Computed values

| crystal | symmetry | system | method | remark | defect formation enthalpy ΔHf [eV] |
|---|---|---|---|---|---|
| SnPtSSe3 | P3m1 | neutral S interstitial, 24-atom cell, from the pure elements | DFT-r2SCAN | doubtful: it includes the strain energy of another functional's geometry | 2.16 |
| Cu2Sb | P4/nmm | neutral Cu vacancy (12-fold site), 24-atom cell, Sb-rich | MACE-MPA-0 (machine-learned potential) | - | 0.36 |